Task: estimate the GLLB-SC result for Cd₆TiO₈ (Fm3̄m, no. 225) (at 2 gigapascals).
Answer: calculated band gap 1.5 eV

Q: What does DFT (LDA) give for Ti₂VSSe₅ (P3m1, no. 156) (under +1.5% shear between [112̄0] and [11̄00])?
A: The net magnetization is 0.1 μ_B/atom.

Task: estimate the DFT-r2SCAN result for rock-salt potassium bromide (under uniaxial strain of +3% in the [111] direction, other dimensions fixed).
Answer: calculated min. direct gap 4.989 eV
Experiment gives unstrained KBr (Fm-3m) a band gap of 7.4 eV.

Q: What does DFT-r2SCAN give for CdZn₂S₂Se (R3m, no. 160)?
A: The volume per atom is 22 Å^3/atom.

Q: What does MACE-MPA-0 (machine-learned potential) give for NiNb (Pm3̄m, no. 221)?
A: The volume per atom is 15 Å^3/atom.

Task: estimate the GAM result for MoPt₄Ni₃ (I4/mmm, no. 139) (at 3 gigapascals).
Answer: calculated band gap 0.0 eV

Task: estimate the MACE-MPA-0 (machine-learned potential) result for Gd₆As₂P₃Te (C2/m, no. 12) (remark: without LO-TO splitting).
Answer: highest Γ-point phonon frequency 263 cm^-1

Q: What does r2SCANh give for SrPbSn₂O₆ (I4̄2m, no. 121) ((100)-plane biaxial strain: +1.5%)?
A: The calculated band gap is 2.8 eV.

Q: What does PET-MAD-S 1.6 (machine-learned potential) give for Cs₂TiF₂Br₂Cl₂ (Fmmm, no. 69)?
A: The minimum optical phonon frequency ω_min at the Γ point (imaginary modes negative) is -29.20 cm^-1.

Q: What does PET-MAD-S 1.6 (machine-learned potential) give for TiPtSi₂ (Pmmm, no. 47) (remark: doubtful: it relaxed to a cell whose proportions differ from the given one's by over 8%)?
A: The minimum optical phonon frequency ω_min at the Γ point (imaginary modes negative) is 96.33 cm^-1.

Q: What does CAM-B3LYP+SOC give for SnHg₃S₄ (P4̄3m, no. 215) ((001)-plane biaxial strain: +1%)?
A: The calculated band gap is 3.3 eV.

Task: estimate the N12 result for V₄Mo₃ (I4/mmm, no. 139).
Answer: calculated band gap 0.0 eV

Q: What does AM05 give for TlInAl₂Po₄ (P4/mcc, no. 124) (remark: doubtful: it includes the strain energy of another functional's geometry)?
A: The heat of formation is -0.2 eV/atom.

Task: estimate the DFT-r2SCAN result for Hg2BiSbO6 (R-3) (remark: doubtful: two programs disagree under PBEsol).
Answer: extinction coefficient k at 589 nm 0.010

Q: What does PET-OMat-S (machine-learned potential) give for Ag2HgBr2I2 (P1)?
A: The volume per atom is 37 Å^3/atom.

Task: estimate the r2SCAN0 result for LiMgFeO₃ (Imm2, no. 44).
Answer: max. atomic spin moment ms 4.241 μ_B

Q: What does AM05 give for In₂Au₄SbAs (I4/mmm, no. 139)?
A: The volume per atom is 22 Å^3/atom.

Q: What does MVS give for C10H14O4Pt (P-1) (at 3 GPa)?
A: The hole effective mass mh* harmonically averaged over directions is 1.549 m₀.

Q: What does DFT-HSE06 give for Pb₂Bi₂S₅ (P3m1, no. 156) (P3m1 ordering, 21% unlike pairs) (remark: doubtful: it includes the strain energy of another functional's geometry)?
A: The E − E(P3̄m1 order, 29% unlike pairs) is 86.14 meV atom⁻¹.

Q: What does DFT-PBEsol give for Tl₂IrBr₅ (P4/mmm, no. 123)?
A: The volume per atom is 31 Å^3/atom.

Task: estimate the DFT-HSE06 result for SrCrO₂ (P4/mmm, no. 123) ((100)-plane biaxial strain: +2%).
Answer: max. atomic spin moment ms 3.446 μ_B, ΔE vs. the undeformed cell 7.598 meV atom⁻¹ and ⟨σ∥⟩ (tension positive) 4.444 GPa

Q: What does SCAN give for Pb₂CdSnSe₄ (R3m, no. 160) (remark: doubtful: it includes the strain energy of another functional's geometry)?
A: The heat of formation is -0.5 eV/atom.

Task: estimate the r2SCAN+SOC result for Ca₂ZnIn₂ (C2/m, no. 12).
Answer: volume per atom 27 Å^3/atom

Q: What does DFT-PBEsol give for gamma′-TiCo₃ ((110)-plane biaxial strain: -3%)?
A: The ρ is 8.723 g/cm3, the mean nearest-neighbor separation is 2.439 angstrom, the minimum distance from Ti to its nearest neighbors is 2.439 angstrom, the first-shell Ti bond distance (max.) is 2.542 angstrom and the ε⊥ (normal to the (110) plane) is 1.121 %.

Q: What does GFN1-xTB (tight binding) give for ZrTaMo₂S₈ (Pmm2, no. 25) ((010)-plane biaxial strain: -1%) (remark: doubtful: it relaxed to a cell whose proportions differ from the given one's by over 8%)?
A: The D(E) averaged from about 0.4 eV below to about 0.4 eV above EF is 0.577 states/eV per atom, the ΔE vs. the undeformed cell is 1.915 meV atom⁻¹ and the ⟨σ∥⟩ (tension positive) is -1.770 GPa.

Q: What does DFT-HSE06 give for ScAgO2 (P63/mmc)?
A: The stiffness matrix element C33 is 345.2 GPa, the stiffness matrix element C44 is 12.68 GPa and the Poisson's ratio (Voigt–Reuss–Hill average) is 0.359.

Q: What does DFT-r2SCAN give for Fe₇Ni (Pmmm, no. 47) ((001)-plane biaxial strain: -2.25%)?
A: The cell length a is 2.787 angstrom, the lattice parameter b is 3.955 angstrom, the c lattice constant is 8.213 angstrom, the ρ is 8.249 g/cm3, the mean nearest-neighbor separation is 2.419 angstrom and the minimum distance from Ni to its nearest neighbors is 2.419 angstrom.

Task: estimate the DFT-HSE06 result for K2TeI2Br2 (Amm2).
Answer: heat of formation -1.1 eV/atom

Q: What does LAK give for Mg₂Sn₂STe₃ (P4mm, no. 99)?
A: The R at 589 nm is 31.65 %, the real refractive index (589 nm) is 3.009, the real refractive index (193 nm) is 1.469 and the extinction coefficient k at 193 nm is 1.910.

Q: What does DFT-r2SCAN give for CrCoPt2 (P4/mmm) (+4.5% biaxial strain in the (001) plane)?
A: The net magnetization is 1.4 μ_B/atom.

Q: What does DFT (LDA) give for PtS₂Cl₆ (P1̄, no. 2) (remark: doubtful)?
A: The hole effective mass mh* harmonically averaged over directions is 2.600 m₀.

Q: What does HISS give for NbCo6Al5 (Cmmm) (remark: doubtful)?
A: The volume per atom is 13 Å^3/atom.